Computed values

single Al atom adsorbed on Cu(111) at a biaxial strain of −1.5%
functional: transition-state theory on RPBE with r2SCAN+rVV10's prefactor
remark: not checked against measurements; only a scale, as the barrier is under 3 kT
rate per path of hopping in the easiest direction (25 °C): 4.8e+11 s⁻¹
rate per path of hopping in the easiest direction (100 °C): 6.7e+11 s⁻¹
rate per path of hopping in the easiest direction (250 °C): 9.8e+11 s⁻¹
rate per path of hopping in the easiest direction (400 °C): 1.2e+12 s⁻¹

one adsorbed N atom on an Nb(100) substrate
functional: transition-state theory on PBEsol with r2SCAN+rVV10's prefactor
remark: the same calculation in r2SCAN+rVV10 missed its lab check on barriers
rate per path of hopping in the easiest direction (25 °C): 6.9e-18 s⁻¹
rate per path of hopping in the easiest direction (100 °C): 8.2e-12 s⁻¹
rate per path of hopping in the easiest direction (250 °C): 6.9e-05 s⁻¹
rate per path of hopping in the easiest direction (400 °C): 0.48 s⁻¹

a single Ni adatom on bare β-Mo2N(001)
functional: transition-state theory on RPBE with rev-vdW-DF2's prefactor
remark: the same calculation in r2SCAN+rVV10 missed its lab check on barriers
rate per path of hopping in the easiest direction (25 °C): 0.0018 s⁻¹
rate per path of hopping in the easiest direction (100 °C): 1.9 s⁻¹
rate per path of hopping in the easiest direction (250 °C): 5200 s⁻¹
rate per path of hopping in the easiest direction (400 °C): 420000 s⁻¹

single Zr adatom on bare α-quartz SiO2(0001), closed by siloxane bridges
functional: transition-state theory on rev-vdW-DF2 with r2SCAN+rVV10's prefactor
remark: the same calculation in r2SCAN+rVV10 missed its lab check on barriers
rate per path of hopping in the easiest direction (25 °C): 1.9e+09 s⁻¹
rate per path of hopping in the easiest direction (100 °C): 8.3e+09 s⁻¹
rate per path of hopping in the easiest direction (250 °C): 4.6e+10 s⁻¹
rate per path of hopping in the easiest direction (400 °C): 1.2e+11 s⁻¹

one adsorbed In atom on an Ir(100) substrate
functional: transition-state theory on RPBE with r2SCAN+rVV10's prefactor
remark: the same calculation in r2SCAN+rVV10 missed its lab check on barriers
rate per path of hopping in the easiest direction (25 °C): 860000 s⁻¹
rate per path of hopping in the easiest direction (100 °C): 1.9e+07 s⁻¹
rate per path of hopping in the easiest direction (250 °C): 6.3e+08 s⁻¹
rate per path of hopping in the easiest direction (400 °C): 4.4e+09 s⁻¹

single Pb adatom on monolayer MoTe2
functional: transition-state theory on r2SCAN+rVV10
remark: this method missed its lab check on barriers; the prefactor is assumed, and may be tenfold off; only a scale, as the barrier is under 3 kT
rate per path of hopping in the easiest direction (250 °C): 7e+11 s⁻¹
rate per path of hopping in the easiest direction (400 °C): 1.7e+12 s⁻¹

a single Zn adatom on monolayer 1T-ZrS2
functional: transition-state theory on r2SCAN+rVV10
remark: this method missed its lab check on barriers; a lower route may have been missed; may depend on the cell and k-mesh
rate per path of hopping in the easiest direction (25 °C): 4.8e+08 s⁻¹
rate per path of hopping in the easiest direction (100 °C): 3.4e+09 s⁻¹
rate per path of hopping in the easiest direction (250 °C): 3.2e+10 s⁻¹
rate per path of hopping in the easiest direction (400 °C): 1.1e+11 s⁻¹

one adsorbed F atom on an Pt(100) substrate
functional: transition-state theory on PBEsol with r2SCAN+rVV10's prefactor
remark: the same calculation in r2SCAN+rVV10 missed its lab check on barriers
rate per path of hopping in the easiest direction (25 °C): 3.7e+09 s⁻¹
rate per path of hopping in the easiest direction (100 °C): 1.8e+10 s⁻¹
rate per path of hopping in the easiest direction (250 °C): 1.1e+11 s⁻¹
rate per path of hopping in the easiest direction (400 °C): 3.1e+11 s⁻¹

single Al adatom on monolayer h-BN under 3% of biaxial tension
functional: transition-state theory on HSE06//r2SCAN+rVV10 with r2SCAN+rVV10's prefactor
remark: the same calculation in r2SCAN+rVV10 missed its lab check on barriers; only a scale, as the barrier is under 3 kT
rate per path of hopping in the easiest direction (25 °C): 1.4e+12 s⁻¹
rate per path of hopping in the easiest direction (100 °C): 1.8e+12 s⁻¹
rate per path of hopping in the easiest direction (250 °C): 2.3e+12 s⁻¹
rate per path of hopping in the easiest direction (400 °C): 2.6e+12 s⁻¹

a single Ir adatom on monolayer MoSe2
functional: transition-state theory on PBEsol with r2SCAN+rVV10's prefactor
remark: the same calculation in r2SCAN+rVV10 missed its lab check on barriers
rate per path of hopping in the easiest direction (25 °C): 5.7e-09 s⁻¹
rate per path of hopping in the easiest direction (100 °C): 0.00010 s⁻¹
rate per path of hopping in the easiest direction (250 °C): 7.3 s⁻¹
rate per path of hopping in the easiest direction (400 °C): 3600 s⁻¹

isolated Mo atom adsorbed on graphene at +3% biaxial strain
functional: transition-state theory on r2SCAN+rVV10
remark: this method missed its lab check on barriers; functionals disagree on its spin; the prefactor is assumed, and may be tenfold off; only a scale, as the barrier is under 3 kT
rate per path of hopping in the easiest direction (25 °C): 5.1e+12 s⁻¹
rate per path of hopping in the easiest direction (100 °C): 6.7e+12 s⁻¹
rate per path of hopping in the easiest direction (250 °C): 9.8e+12 s⁻¹
rate per path of hopping in the easiest direction (400 °C): 1.3e+13 s⁻¹

H monomer on bare NiAl(110)
functional: transition-state theory on rev-vdW-DF2 with r2SCAN+rVV10's prefactor
remark: the same calculation in r2SCAN+rVV10 missed its lab check on barriers
rate per path of hopping in the easiest direction (25 °C): 4e+09 s⁻¹
rate per path of hopping in the easiest direction (100 °C): 2e+10 s⁻¹
rate per path of hopping in the easiest direction (250 °C): 1.3e+11 s⁻¹
rate per path of hopping in the easiest direction (400 °C): 3.7e+11 s⁻¹

one Ga atom adsorbed on Si(111) with each topmost Si atom capped by a single F
functional: transition-state theory on r2SCAN+rVV10
remark: this method missed its lab check on barriers; may depend on the cell and k-mesh; an idealized termination; only a scale, as the barrier is under 3 kT
rate per path of hopping in the easiest direction (250 °C): 1.3e+11 s⁻¹
rate per path of hopping in the easiest direction (400 °C): 2.3e+11 s⁻¹

one adsorbed Nb atom on an Pd(111) substrate
functional: transition-state theory on r2SCAN+rVV10 with PBEsol's prefactor
remark: this method missed its lab check on barriers; the slab's magnetism may be an artefact; only a scale, as the barrier is under 3 kT
rate per path of hopping in the easiest direction (100 °C): 2.7e+11 s⁻¹
rate per path of hopping in the easiest direction (250 °C): 5.7e+11 s⁻¹
rate per path of hopping in the easiest direction (400 °C): 8.8e+11 s⁻¹

W monomer on Ta(110) with a quarter of the first-layer atoms replaced by Ru
functional: transition-state theory on r2SCAN+rVV10
remark: not checked against measurements; the added element's arrangement is assumed
rate per path of hopping in the easiest direction (25 °C): 8.1e-17 s⁻¹
rate per path of hopping in the easiest direction (100 °C): 4.7e-11 s⁻¹
rate per path of hopping in the easiest direction (250 °C): 0.00017 s⁻¹
rate per path of hopping in the easiest direction (400 °C): 0.75 s⁻¹

isolated Si atom on Ru(0001) precovered with 1 ML of fcc-site H
functional: transition-state theory on r2SCAN+rVV10
remark: this method missed its lab check on barriers
rate per path of hopping in the easiest direction (25 °C): 0.27 s⁻¹
rate per path of hopping in the easiest direction (100 °C): 140 s⁻¹
rate per path of hopping in the easiest direction (250 °C): 170000 s⁻¹
rate per path of hopping in the easiest direction (400 °C): 9.1e+06 s⁻¹

single Ni atom adsorbed on the W(110) surface at a biaxial tensile strain of 3%
functional: transition-state theory on PBEsol with r2SCAN+rVV10's prefactor
remark: not checked against measurements
rate per path of hopping in the easiest direction (25 °C): 2900 s⁻¹
rate per path of hopping in the easiest direction (100 °C): 150000 s⁻¹
rate per path of hopping in the easiest direction (250 °C): 1.3e+07 s⁻¹
rate per path of hopping in the easiest direction (400 °C): 1.5e+08 s⁻¹

a single H adatom on bare InP(110)
functional: transition-state theory on PBEsol with r2SCAN+rVV10's prefactor
remark: the same calculation in r2SCAN+rVV10 missed its lab check on barriers
rate per path of hopping in the easiest direction (25 °C): 2e-06 s⁻¹
rate per path of hopping in the easiest direction (100 °C): 0.013 s⁻¹
rate per path of hopping in the easiest direction (250 °C): 300 s⁻¹
rate per path of hopping in the easiest direction (400 °C): 83000 s⁻¹

a single Sn adatom on bare β-Si3N4(0001)
functional: transition-state theory on r2SCAN+rVV10
remark: this method missed its lab check on barriers; the surface is metastable, as it has a lower form
rate per path of hopping in the easiest direction (25 °C): 1.0 s⁻¹
rate per path of hopping in the easiest direction (100 °C): 310 s⁻¹
rate per path of hopping in the easiest direction (250 °C): 210000 s⁻¹
rate per path of hopping in the easiest direction (400 °C): 7.8e+06 s⁻¹

isolated In_ad on θ-TaN(0001) (clean, Ta termination)
functional: transition-state theory on RPBE with rev-vdW-DF2's prefactor
remark: the same calculation in r2SCAN+rVV10 missed its lab check on barriers; only a scale, as the barrier is under 3 kT
rate per path of hopping in the easiest direction (25 °C): 1e+11 s⁻¹
rate per path of hopping in the easiest direction (100 °C): 1.7e+11 s⁻¹
rate per path of hopping in the easiest direction (250 °C): 3.1e+11 s⁻¹
rate per path of hopping in the easiest direction (400 °C): 4.3e+11 s⁻¹

W monomer on Al(111) with a quarter of the first-layer atoms replaced by Mn
functional: transition-state theory on RPBE
remark: not checked against measurements; the search for paths was incomplete; a lower site may have been missed; the adatom is metastable, as it's lower once it enters or rearranges the surface; the adatom is partly embedded, or the surface buckles under it; the added element's arrangement is assumed; the prefactor is assumed, and may be tenfold off
rate per path of hopping in the easiest direction (25 °C): 1.3e-30 s⁻¹
rate per path of hopping in the easiest direction (100 °C): 6.1e-22 s⁻¹
rate per path of hopping in the easiest direction (250 °C): 5.2e-12 s⁻¹
rate per path of hopping in the easiest direction (400 °C): 1.7e-06 s⁻¹

single Al atom adsorbed on the Ti(0001) surface at a biaxial tensile strain of 3%
functional: transition-state theory on RPBE with PBEsol's prefactor
remark: not checked against measurements
rate per path of hopping in the easiest direction (25 °C): 5.9e+10 s⁻¹
rate per path of hopping in the easiest direction (100 °C): 1.4e+11 s⁻¹

a single Sn adatom on Au(111)
functional: transition-state theory on r2SCAN+rVV10
remark: this method missed its lab check on barriers; only a scale, as the barrier is under 3 kT
rate per path of hopping in the easiest direction (250 °C): 1.2e+11 s⁻¹
rate per path of hopping in the easiest direction (400 °C): 2.1e+11 s⁻¹

a single Zn adatom on monolayer 1T-PtSe2
functional: transition-state theory on rev-vdW-DF2 with r2SCAN+rVV10's prefactor
remark: the same calculation in r2SCAN+rVV10 missed its lab check on barriers; only a scale, as the barrier is under 3 kT
rate per path of hopping in the easiest direction (25 °C): 1.9e+12 s⁻¹
rate per path of hopping in the easiest direction (100 °C): 2.3e+12 s⁻¹
rate per path of hopping in the easiest direction (250 °C): 2.9e+12 s⁻¹
rate per path of hopping in the easiest direction (400 °C): 3.3e+12 s⁻¹

isolated gold atom adsorbed on pristine monoclinic HfO2(-111)
functional: transition-state theory on PBEsol with r2SCAN+rVV10's prefactor
remark: the same calculation in r2SCAN+rVV10 missed its lab check on barriers
rate per path of hopping in the easiest direction (25 °C): 3.5e+06 s⁻¹
rate per path of hopping in the easiest direction (100 °C): 5e+07 s⁻¹
rate per path of hopping in the easiest direction (250 °C): 1e+09 s⁻¹
rate per path of hopping in the easiest direction (400 °C): 5.6e+09 s⁻¹

single Mg atom adsorbed on clean orthorhombic NiSi(010) (Pnma axes, b shortest)
functional: transition-state theory on rev-vdW-DF2 with r2SCAN+rVV10's prefactor
remark: the same calculation in r2SCAN+rVV10 missed its lab check on barriers; probably depends on the cell's size; the thin slab distorts; the surface is metastable, as it has a lower form
rate per path of hopping in the easiest direction (25 °C): 9500 s⁻¹
rate per path of hopping in the easiest direction (100 °C): 520000 s⁻¹
rate per path of hopping in the easiest direction (250 °C): 5.1e+07 s⁻¹
rate per path of hopping in the easiest direction (400 °C): 6.4e+08 s⁻¹

a single Ag adatom on monolayer WSe2 under 1.5% of biaxial tension
functional: transition-state theory on r2SCAN+rVV10
remark: this method missed its lab check on barriers; only a scale, as the barrier is under 3 kT
rate per path of hopping in the easiest direction (25 °C): 6.7e+10 s⁻¹
rate per path of hopping in the easiest direction (100 °C): 1.1e+11 s⁻¹
rate per path of hopping in the easiest direction (250 °C): 2e+11 s⁻¹
rate per path of hopping in the easiest direction (400 °C): 2.8e+11 s⁻¹

a single Ag adatom on Rh(111) under 1.5% of biaxial tension
functional: transition-state theory on r2SCAN+rVV10 with PBEsol's prefactor
remark: not checked against measurements; the slab's magnetism may be an artefact
rate per path of hopping in the easiest direction (25 °C): 4e+10 s⁻¹

single Al atom adsorbed on Mo(110) at a biaxial strain of −1.5%
functional: transition-state theory on RPBE with r2SCAN+rVV10's prefactor
remark: not checked against measurements
rate per path of hopping in the easiest direction (25 °C): 170000 s⁻¹
rate per path of hopping in the easiest direction (100 °C): 5.2e+06 s⁻¹
rate per path of hopping in the easiest direction (250 °C): 2.6e+08 s⁻¹
rate per path of hopping in the easiest direction (400 °C): 2.3e+09 s⁻¹

one adsorbed O atom on an Zr(0001) substrate
functional: transition-state theory on PBEsol
remark: the same calculation in r2SCAN+rVV10 missed its lab check on barriers
rate per path of hopping in the easiest direction (25 °C): 0.086 s⁻¹
rate per path of hopping in the easiest direction (100 °C): 56 s⁻¹
rate per path of hopping in the easiest direction (250 °C): 90000 s⁻¹
rate per path of hopping in the easiest direction (400 °C): 5.4e+06 s⁻¹

O monomer on bare InAs(110)
functional: transition-state theory on rev-vdW-DF2 with r2SCAN+rVV10's prefactor
remark: the same calculation in r2SCAN+rVV10 missed its lab check on barriers; the saddle lies beneath the surface; the prefactor is assumed, and may be tenfold off
rate per path of hopping in the easiest direction (25 °C): 9e-11 s⁻¹
rate per path of hopping in the easiest direction (100 °C): 3.6e-06 s⁻¹
rate per path of hopping in the easiest direction (250 °C): 0.66 s⁻¹
rate per path of hopping in the easiest direction (400 °C): 550 s⁻¹